DFT results

At the DFT (r2SCAN) level, an O atom (bonded to 1 In and 2 Ga; 2.68 Å from the defect) at interstitial H (charge -1; as H on metal; nearest metals Ga at 1.5 Å, Ga at 2.6 Å, Ga at 2.9 Å, In at 2.9 Å and Ga at 3.0 Å) in amorphous In-Ga mixed oxide with a molar In-to-Ga ratio of 1:1 (remark: not checked against measurements; a learned potential made the glass; usually not the lowest form at this charge; includes a lasting rearrangement of the glass; without the cell's charged background, about 0.2 eV higher per unit of positive charge; with the core hole its sign may differ) shows an initial-state O 1s binding-energy shift (relative to its element's mean in the defect-free film) of -0.35 eV and an initial-state O 1s binding-energy shift (relative to the same atom without the defect) of -0.07 eV.

At the optB88-vdW//rev-vdW-DF2 level, the elementary step SiH<sub>4</sub>(ads) + Br(ads) → SiH<sub>3</sub>(ads) + HBr(ads) on Si-terminated TaSi<sub>2</sub>(10-12) at a precoverage of 7.9 Br nm⁻² (lateral cell area: 1.53 nm²) (remark: not checked against measurements; the surface itself rearranges; it may split as it lands; the layer rearranges into a higher form than its reference, and a lower one may exist; an adsorbed state may be short-lived; the layer has a lower arrangement that the search missed; may include a further rebuilding of the surface) shows a reaction energy (each species adsorbed separately) of 0.67 eV.

At the r2SCAN ΔSCF on r2SCAN+rVV10 geometries level, an O atom (bonded to H and C, and to Mg of the surface; donating an H bond to O) of intact adsorbed hexafluoroacetylacetone (enol) on bare MgO(100) surface (surface concentration Γ = 0.71 nm⁻²) (remark: not checked against measurements; at best metastable, as a reacted form is lower; a bond of the surface opens) shows a core-level O 1s binding-energy shift (relative to O bonded to H and C in gaseous Hhfac) of -3.51 eV, an initial-state part of the O 1s shift (relative to O bonded to H and C in gaseous Hhfac) of -2.59 eV and a final-state (screening) part of the O 1s shift (relative to O bonded to H and C in gaseous Hhfac) of -0.92 eV.

At the r2SCAN ΔSCF on r2SCAN+rVV10 geometries level, a C atom (in a molecule with no bond to the surface; bonded to 3 H and N; one of 6 alike) of intact adsorbed ZrCp(NMe2)3 on hydroxyl-terminated α-Al<sub>2</sub>O<sub>3</sub>(0001) at a bridging OH coverage of 15.3 nm⁻² (surface concentration Γ = 0.73 nm⁻²) (remark: not checked against measurements) shows a core-level C 1s binding-energy shift (relative to C bonded to 3 H and N in gaseous ZrCp(NMe2)3) of -1.22 eV, an initial-state part of the C 1s shift (relative to C bonded to 3 H and N in gaseous ZrCp(NMe2)3) of -0.33 eV and a final-state (screening) part of the C 1s shift (relative to C bonded to 3 H and N in gaseous ZrCp(NMe2)3) of -0.89 eV.

According to transition-state theory on HSE06-D3(BJ)//r2SCAN+rVV10, the ligand transfer F* + AlCl(CH3)2 → Cl* + AlF(CH3)2, which hands Cl to a top Si atom (originally bonded to 3 N and 1 F) on (0001) surface of β-Si<sub>3</sub>N<sub>4</sub> covered with 6.0 F/nm² and 6.0 NH/nm² (A = 1.50 nm² per surface cell) (remark: r2SCAN+rVV10 missed its lab check on barriers; a higher saddle may lie on the way) has a log10 of the rate of crossing the barrier in s⁻¹ (from the gas at 1 Torr, per free site, 150 °C) of -8.7, a log10 of the rate of crossing the barrier in s⁻¹ (from the gas at 1 Torr, per free site, 250 °C) of -7.1, a log10 of the rate of crossing the barrier in s⁻¹ (from the gas at 1 Torr, per free site, 350 °C) of -6.0, a log10 of the rate constant of crossing the barrier in s⁻¹ (from the adsorbed state, 150 °C) of -7.0, a log10 of the rate constant of crossing the barrier in s⁻¹ (from the adsorbed state, 250 °C) of -3.4 and a log10 of the rate constant of crossing the barrier in s⁻¹ (from the adsorbed state, 350 °C) of -0.9.

According to RPBE ΔSCF on r2SCAN+rVV10 geometries, a C atom (in C6H18HfN3; bonded to 3 H and N; C-N 1.44 Å) of the adsorbed product of the step Hf(NMe2)4 → Hf(NMe2)3* + NMe2* on adsorbate-free Ta(110) (surface concentration Γ = 0.81 nm⁻²) (remark: not checked against measurements; the product may have lower forms; the hole is probably overscreened in this small cell; a charge-transfer final state, so the main line may lie higher) has a core-level C 1s binding-energy shift (relative to C bonded to 3 H and N in gaseous Hf(NMe2)4, a mean over 8 such atoms, after adding the adsorbate-free surface's work function) of -0.43 eV.

According to DFT (r2SCAN), an O atom (of a hydroxyl; neighbours Ga at 1.90 Å (which has 4 O), Zn at 2.08 Å (4 O), Zn at 2.26 Å (5 O); H at 1.012 Å; 1.01 Å from the defect) at interstitial H (charge +1; as a hydroxyl; nearest metals Ga at 2.4 Å, Zn at 2.4 Å, Zn at 2.5 Å, Ga at 2.6 Å and Zn at 2.7 Å) in amorphous Ga-Zn mixed oxide with a molar Ga-to-Zn ratio of 1:5 (remark: not checked against measurements; a learned potential made the glass; without the cell's charged background, about 0.2 eV higher per unit of positive charge; with the core hole its sign may differ) has an initial-state O 1s binding-energy shift (relative to its element's mean in the defect-free film) of 0.97 eV and an initial-state O 1s binding-energy shift (relative to the same atom without the defect) of 1.27 eV.

According to r2SCAN+rVV10, the band of the twist of NH2 bonded to two Ir (the lower in wavenumber of 2 such; one mode per cell) at the reacting site after the step N2H4 → NH2* + NH2* (N2H4 dissociates at its N-N bond) on adsorbate-free Ir(111) (A<sub>cell</sub> = 1.0 nm²) (remark: not checked against measurements; the product may have lower forms) has an infrared intensity (per cell, field normal to the surface) of 0.0 km/mol.

According to DD-r2SCAN, the Si–Nb complex (SiHf–NbHf) in monoclinic HfO<sub>2</sub> (spin state with total moment 0 μB for defect charge +1 and 1 μB for defect charge 0) (remark: such values missed their lab check) has an emission width at 0 K (electron capture at charge +1) of 0.57 eV.

At the hybrid DFT (HSE06) level, Ru on Ga's site in Ga3AlP4 (P-43m) (an ordered alloy) shows a distance from the Ru atom to its nearest neighbour, P (charge -2) of 2.33 Å and a displacement of the Ru atom from the lattice site (charge -2) of 0.01 Å.

According to optB88-vdW//rev-vdW-DF2, the reaction Rh(EtCp)(chd)* → Rh(chd)* + (EtCp)* on Rh(211) precovered with 7.9 NH per nm² (1.78 nm² cell, chd: 1,3-cyclohexadiene) (remark: the same calculation in rev-vdW-DF2 missed its lab check on clean surfaces' barriers; only an estimate, as no saddle converged; it binds differently on the clean surface; the clean surface's value is doubtful) has an energy of the transition state less that on the clean surface, both relative to the gas of 3.77 eV.

At the r2SCAN+rVV10 level, the ligand transfer F* + TiCl4 → Cl* + TiFCl3, which hands Cl to a top Ga atom (originally bonded to 3 N and 3 F) on 3/4-ML F-covered GaN(0001) (ML = one F per top Ga) (A = 1.40 nm² per surface cell) (remark: other bonds change too; the polar slab has an unscreened field; the saddle may be that of another motion) shows a Bader charge of the reacting F atom at the transition state of -0.75 e, a Bader charge of the reacting Ti atom at the transition state of 2.14 e and a Bader charge of the reacting Cl atom at the transition state of -0.62 e.

At the LAK on r2SCAN geometries level, an O atom (bonded to 2 In and 1 Ga; 2.91 Å from the defect) at an O vacancy with one H 2.2 Å away (charge -1; as H on metal; the missing O was bonded to 2 In and 2 Ga; the metals nearest to the vacant site are In at 1.5 Å, Zn at 1.7 Å, In at 2.3 Å, Ga at 2.8 Å and Ga at 3.7 Å) in a-InGaZnO (In:Ga:Zn = 4:2:3) (remark: such values missed their lab check; a learned potential made the glass; metals trap two of the electrons, and in HSE06 such forms are almost never as stable as charge +1) shows a quadrupole coupling C_Q of ¹⁷O of 4.47 MHz.

At the optB88-vdW//rev-vdW-DF2 level, the surface reaction SiH<sub>2</sub>I<sub>2</sub>* → SiH<sub>2</sub>I* + I* on silicon-terminated tetragonal WSi<sub>2</sub>(112) precovered with 9.6 CO/nm² (lateral cell area: 1.24 nm²) (remark: the same calculation in rev-vdW-DF2 missed its lab check on clean surfaces' barriers; the layer has a lower arrangement that the search missed; the barrier may be too high, as the path starts above the reactants' lowest state; the surface itself rearranges; counts from the reactant's rearranged layer; the top may be too high, as its layer is in a higher form than the reactant's; the search may have missed a lower arrangement of the layer; may include a further rebuilding of the surface; the layer is metastable; only an estimate, as no saddle converged; it binds differently on the clean surface) shows an energy of the transition state less that on the clean surface, both relative to the gas of 1.55 eV.

At the r2SCAN ΔSCF on r2SCAN+rVV10 geometries level, an O atom (in H2IO3Si; bonded to H and O; accepting an H bond from O, donating an H bond to O) of the adsorbed product of the step O-SiH2I* + O3 → O-SiHI(OOOH)* (earlier: SiH2I2 binds at O-H and loses I as HI) on SiO<sub>2</sub>(101) (α-cristobalite, single SiOH: 4.9 nm⁻²) (surface concentration Γ = 0.61 nm⁻²) (remark: its lab check passed, but had no case like this; the product may have lower forms) shows a core-level O 1s binding energy (from the vacuum level of the adsorbate-free surface, calibrated to one measured line) of 539.77 eV, a core-level O 1s binding-energy shift (relative to the substrate's own line) of 1.80 eV, an initial-state part of the O 1s shift (relative to the substrate's own line) of 1.89 eV and a final-state (screening) part of the O 1s shift (relative to the substrate's own line) of -0.09 eV.

At the ωB97M-V/SMD//B3LYP-D4 level, Si-O scission of Si(CH<sub>2</sub>NH<sub>2</sub>)(OH)<sub>2</sub>-OSiH<sub>3</sub> by OH⁻ in water, modelling a low-k film or a silane-derived monolayer (associative pathway, 3 additional explicit waters, etchant concentration 1 mol/L) (remark: this method missed its lab check) shows a log10 of the second-order Eyring rate constant per bond in L mol⁻¹ s⁻¹ (25 °C, dilute limit) of 5.4.

According to HSE06 on r2SCAN geometries, Sn-substituted InSb (F-43m, 3.12% Sn occupancy on the In site, 4.5×10²⁰ cm⁻³) (periodic dopant array, charge state q = 0, cell fixed to the undoped r2SCAN+rVV10 lattice, no SOC) (remark: not checked against measurements; the sampled k-points may miss some valleys) has a Fermi level above the conduction band edge (undoped host with as many electrons in jellium) of 0.973 eV.

At the r2SCAN+rVV10 level, the (0001) surface of hexagonal La<sub>2</sub>O<sub>3</sub>, initially bare, after adsorbing 11.6 HF per square nanometre (A = 1.20 nm² per surface cell) (remark: a rebuilt layer, which a real surface needn't reach; from a provisional projection) shows a mean ICOHP of the intact back bonds to O before the modification (lifted surface La bonded to 4 F of the added atoms) of -3.69 eV and a mean ICOHP of the intact back bonds to O after the modification (lifted surface La bonded to 4 F of the added atoms) of -2.56 eV.

At the HSE06 on r2SCAN geometries level, Sc on Al's site at the threading screw (c-type) dislocation in AlN (#186) (Burgers vector b = [0001], ξ ∥ [0001], most stable core structure found, defect spacing of 10.0 Å along the dislocation line) (remark: the same calculation in r2SCAN missed its lab check in Si) shows a binding energy to the dislocation (positive if they attract, charge 0) of 2.48 eV.

According to DFT (r2SCAN), TaAl3 (I4/mmm) (D022 structure, in uniaxial strain normal to (001), lateral lattice held) has a longitudinal modulus (at small strain) of 303 GPa.

At the BEEF-vdW on rev-vdW-DF2 geometries level, an ordered monolayer of the carboxylic acid C3H6O2 (R-COOH → RCOO* + ½ H2, R = ethyl) on bare Ag(111) substrate (remark: this kind of calculation missed its lab check) shows a packing density with the lowest energy per molecule (out of 3.97, 4.63 and 5.56) of 3.97 molecules/nm².

At the HSE06 on r2SCAN geometries level, an O atom (bonded to 1 In and 2 Ga at 1.77 to 2.08 Å) in amorphous In-Ga mixed oxide with a molar In-to-Ga ratio of 1:2 (defect-free, melt-quenched sample 5) (remark: such values missed their lab check; a learned potential made the glass) shows a quadrupole coupling C_Q of ¹⁷O of 4.54 MHz.

According to DFT (r2SCAN), In<sub>2</sub>O<sub>3</sub> (cubic, Ia-3) with 6.25% P occupancy of the In sublattice (1.9×10²¹ cm⁻³) (charge-neutral periodic doping, site bonded to 6 oxygen atoms, cell fixed to the undoped r2SCAN lattice, dopant site symmetry 2, no spin-orbit interaction) (remark: not checked against measurements) has a calculated band gap of the undoped host of 1.647 eV.

According to ωB97M-V//ωB97X-D3(BJ), the gas-phase proton-transfer reaction BCl<sub>2</sub>CH<sub>3</sub> + HCl → BCl<sub>3</sub> + CH<sub>4</sub> has a Eckart tunneling factor at the highest transition state (100 °C) of 2.4, a Eckart tunneling factor at the highest transition state (200 °C) of 1.7, a Eckart tunneling factor at the highest transition state (300 °C) of 1.4 and a Eckart tunneling factor at the highest transition state (400 °C) of 1.3.

At the DFT (r2SCAN) level, NbAl3 (I4/mmm) (D022 structure, in biaxial tension in (110), equal strains in the plane, free along its normal) shows a strain energy (at 0.8% biaxial strain) of 2.2 meV/atom, a strain energy (at 2% biaxial strain) of 13.2 meV/atom, a strain energy (at 4% biaxial strain) of 49.8 meV/atom, a strain energy (at 6% biaxial strain) of 106.1 meV/atom, a strain energy (at 8% biaxial strain) of 178.3 meV/atom and a strain energy (at 10% biaxial strain) of 263.4 meV/atom.

At the DFT (r2SCAN) level, a near-interface Si_C defect in SiO<sub>2</sub>/4H-SiC(1-100) (1.0 Å past interface 2 into 4H-SiC, position bonded to 4 silicon atoms) (remark: one site in one model; one charge is only metastable; its rebonding leaves an atom further out short of a bond; the same calculation in HSE06 missed its lab check) shows a transition level above valence band of 4H-SiC (+2/+1) of -0.47 eV.

According to DFT (r2SCAN), missing O atom near the interface of an Al<sub>2</sub>O<sub>3</sub> film on GaN(0001) (4.8 Å into the amorphous Al2O3 from interface 1, the Ga face, (0001), of GaN against Al2O3, total charge +2, reaction: H in the O vacancy + H on a nearby anion → the vacancy + H2) (remark: one path at one site in one model; not checked against measurements) has a forward barrier of 1.01 eV, a reverse barrier of 0.23 eV and a reaction energy (final less initial state) of 0.77 eV.

According to transition-state theory on r2SCAN+rVV10, the reaction Si-O + CH3OH → Si-OCH3 + H-O of one molecule with one Si-O bond in BPSG with an atomic ratio B:P:Si = 3:2:14 (modeled as Si<sub>28</sub>B<sub>6</sub>P<sub>4</sub>O<sub>75</sub>) (one representative site, d(Si–O) = 1.62 Å, ∠Si–O–Si = 143°, attacked Si bound to 4 O, leaving O to 2 Si) (remark: not checked against measurements; the glass is a bond-switching model; may be several orders of magnitude too high; no tunnelling or back reaction) has a log10 of the rate constant in s⁻¹ (once the molecule is beside the bond, 25 °C) of -12.0 and a log10 of the rate per bond in s⁻¹ (in equilibrium with the gas at 1 bar, 25 °C) of -22.8.

According to PBEsol on r2SCAN geometries, Ti diffusion by exchange with a vacancy in RhAl (#221) (at an Al lattice site with a paired Al vacancy, rich limits bounded by the pure elements or by spontaneously forming vacancies, no competing compounds included) (remark: the same calculation in r2SCAN missed its lab check; diffusion in real samples may be far faster) has an activation energy of diffusion with equilibrium vacancies (Rh-rich) of 2.73 eV and an activation energy of diffusion with equilibrium vacancies (Al-rich) of 4.67 eV.

At the HISS level, the F–F complex (F<sub>i</sub>–F<sub>i</sub>) in InGaZnO<sub>4</sub> (#10) (ordered cation arrangement, net magnetization 0 μB (q = 0), 1 μB (q = -1), local-minimum rather than ground-state structure for q = 0) (remark: it has rearranged away from the named sites; one charge is never the lowest (negative U); this method missed its lab check) shows a transition level above valence band (0/-1) of 2.10 eV and a transition level below conduction band (0/-1) of 1.94 eV.

According to ωB97M-V//r2SCAN+rVV10, the reaction C2H5* + H* → C2H6(g) (recombinative desorption) at two top atoms that face each other across a trough (Al-C2H5 and As-H) on otherwise unpassivated AlAs(110) surface (lateral cell area of 1.36 nm²) (remark: r2SCAN+rVV10 missed its lab check on barriers) has an activation barrier of 1.24 eV and a reverse barrier (from the adsorbed products) of 1.98 eV.

At the LAK on r2SCAN geometries level, the 4H polytype of SiC (P6₃mc) with vanadium substituted for 2.78% of its silicon atoms (1.3×10²¹ dopants per cm³) (periodic supercell, dopant charge state q = 0, k site next to 4 C, undoped r2SCAN cell parameters, site point group C<sub>s</sub>, SOC not included) (remark: not checked against measurements; another form is close in energy, and other methods may prefer it) shows a magnetic moment per dopant of 1 μB, a magnetic moment on V of 0.99 μB and a magnetic moment on V's neighbors of -0.09 μB.